{"formula": "bare Ru(0001)", "case": "tetrakis(dimethylamido)titanium adsorbed on a full inhibitor layer of acetylacetone (enol) (bound by Hacac → C5H7O2* + ½ H2; 2.5 per nm²), 1.57 nm² cell", "xc": "transition-state theory on optB88-vdW//r2SCAN+rVV10", "remark": "not checked against measurements; with estimated vibrations", "Arrhenius parameter Ea of molecular desorption at 250 °C [eV]": 1.00, "log10 of the first-order rate constant for molecular desorption in s⁻¹ at 150 °C": 6.9, "log10 of the first-order rate constant for molecular desorption in s⁻¹ at 250 °C": 9.2, "log10 of the first-order rate constant for molecular desorption in s⁻¹ at 350 °C": 10.7}
{"formula": "amorphous HfO2 with 6.7 OH/nm²", "case": "(1-ethyl-1,4-cyclohexadiene)(ethylbenzene)ruthenium adsorbed, 1.19 nm² periodic slab model", "xc": "transition-state theory on r2SCAN+rVV10", "remark": "not checked against measurements; crowded by its periodic images; one patch of a glass that a learned potential made", "Arrhenius parameter Ea of molecular desorption at 250 °C [eV]": 1.27, "log10 of the prefactor of molecular desorption in s⁻¹ at 250 °C": 18.8, "log10 of the first-order rate constant for molecular desorption in s⁻¹ at 150 °C": 3.7, "log10 of the first-order rate constant for molecular desorption in s⁻¹ at 250 °C": 6.6, "log10 of the first-order rate constant for molecular desorption in s⁻¹ at 350 °C": 8.5, "log10 of the first-order rate constant for molecular desorption in s⁻¹ at 450 °C": 9.9}
{"formula": "amorphous Al2O3 with 7.2 OH/nm²", "case": "tricarbonyl(cycloheptatriene)molybdenum adsorbed on a full inhibitor layer of butylphosphonic acid (bound by BuPO3H2 + OH* → PC4H10O3* + H2O; 5.4 per nm²), 1.11 nm² periodic slab model", "xc": "transition-state theory on r2SCAN+rVV10", "remark": "not checked against measurements; one patch of a glass that a learned potential made; the reference layer relaxed to a lower form; the slab has a lower form; with estimated vibrations", "Arrhenius parameter Ea of molecular desorption at 250 °C [eV]": 0.66, "log10 of the prefactor of molecular desorption in s⁻¹ at 250 °C": 17.9, "log10 of the first-order rate constant for molecular desorption in s⁻¹ at 150 °C": 10.1, "log10 of the first-order rate constant for molecular desorption in s⁻¹ at 250 °C": 11.6, "log10 of the first-order rate constant for molecular desorption in s⁻¹ at 350 °C": 12.6}
{"formula": "a-Si3N4 surface bearing 4.3 NH2 groups and 4.3 NH groups per nm²", "case": "(tert-butyl)phosphine adsorbed, 1.16 nm² periodic slab model", "xc": "transition-state theory on ωB97M-V//r2SCAN+rVV10", "remark": "not checked against measurements; one patch of a glass that a learned potential made; the slab has a lower form", "Arrhenius parameter Ea of molecular desorption at 250 °C [eV]": 0.47, "log10 of the first-order rate constant for molecular desorption in s⁻¹ at 150 °C": 10.6, "log10 of the first-order rate constant for molecular desorption in s⁻¹ at 250 °C": 11.7, "log10 of the first-order rate constant for molecular desorption in s⁻¹ at 350 °C": 12.4, "log10 of the first-order rate constant for molecular desorption in s⁻¹ at 450 °C": 12.9}
{"formula": "clean W(110)", "case": "HfCl4 adsorbed on a full inhibitor layer of p-toluidine (bound by toluidine → C7H8N* + ½ H2; 2.0 per nm²), 1.48 nm² periodic slab model", "xc": "transition-state theory on rev-vdW-DF2//r2SCAN+rVV10", "remark": "not checked against measurements; with estimated vibrations", "Arrhenius parameter Ea of molecular desorption at 250 °C [eV]": 1.10, "log10 of the first-order rate constant for molecular desorption in s⁻¹ at 150 °C": 5.2, "log10 of the first-order rate constant for molecular desorption in s⁻¹ at 250 °C": 7.7, "log10 of the first-order rate constant for molecular desorption in s⁻¹ at 350 °C": 9.4}
{"formula": "amorphous SiO2 with 4.1 OH/nm²", "case": "tricarbonyl(2,3-dimethylbutadiene)ruthenium adsorbed on a full inhibitor layer of butylphosphonic acid (bound by BuPO3H2 + OH* → PC4H10O3* + H2O; 3.4 per nm²), less one molecule per cell,, 1.45 nm² periodic slab model", "xc": "transition-state theory on HSE06-D3(BJ)//r2SCAN+rVV10", "remark": "not checked against measurements; one patch of a glass that a learned potential made; the slab has a lower form; with estimated vibrations", "Arrhenius parameter Ea of molecular desorption at 250 °C [eV]": 0.73, "log10 of the first-order rate constant for molecular desorption in s⁻¹ at 150 °C": 9.7, "log10 of the first-order rate constant for molecular desorption in s⁻¹ at 250 °C": 11.4, "log10 of the first-order rate constant for molecular desorption in s⁻¹ at 350 °C": 12.5}
{"formula": "clean Mo(110)", "case": "Mo(CO)6 adsorbed on a full inhibitor layer of pyridine (bound by pyridine → C5H4N* + ½ H2; 4.6 per nm²), less one molecule per cell,, 1.54 nm² periodic slab model", "xc": "transition-state theory on optB88-vdW//r2SCAN+rVV10", "remark": "not checked against measurements; it binds more strongly between the inhibitors; with estimated vibrations", "Arrhenius parameter Ea of molecular desorption at 250 °C [eV]": 0.46, "log10 of the first-order rate constant for molecular desorption in s⁻¹ at 150 °C": 10.9, "log10 of the first-order rate constant for molecular desorption in s⁻¹ at 250 °C": 12.0, "log10 of the first-order rate constant for molecular desorption in s⁻¹ at 350 °C": 12.7}
{"formula": "bare (100) face of TiN", "case": "diethyl sulfide adsorbed, 1.16 nm² periodic slab model", "xc": "transition-state theory on rev-vdW-DF2//r2SCAN+rVV10", "remark": "not checked against measurements", "Arrhenius parameter Ea of molecular desorption at 250 °C [eV]": 0.84, "log10 of the first-order rate constant for molecular desorption in s⁻¹ at 150 °C": 6.7, "log10 of the first-order rate constant for molecular desorption in s⁻¹ at 250 °C": 8.7, "log10 of the first-order rate constant for molecular desorption in s⁻¹ at 350 °C": 9.9, "log10 of the first-order rate constant for molecular desorption in s⁻¹ at 450 °C": 10.9}
{"formula": "bare Cu(111)", "case": "(cyclopentadienyl)tris(dimethylamido)hafnium adsorbed on a full inhibitor layer of 1,3-dimethylimidazol-2-ylidene (bound by IMe → C5H7N2* + ½ H2; 3.4 per nm²), less one molecule per cell,, 1.48 nm² cell", "xc": "transition-state theory on r2SCAN+rVV10", "remark": "not checked against measurements; with estimated vibrations", "Arrhenius parameter Ea of molecular desorption at 250 °C [eV]": 0.87, "log10 of the prefactor of molecular desorption in s⁻¹ at 250 °C": 19.1, "log10 of the first-order rate constant for molecular desorption in s⁻¹ at 150 °C": 8.7, "log10 of the first-order rate constant for molecular desorption in s⁻¹ at 250 °C": 10.7, "log10 of the first-order rate constant for molecular desorption in s⁻¹ at 350 °C": 12.0}